First-principles data

Compound, Space group, System, Functional, Atomic volume [A^3/atom]
InGaZnO₄, #160, -1.6% biaxial strain in the (0001) plane, r2SCAN+rVV10, 11.4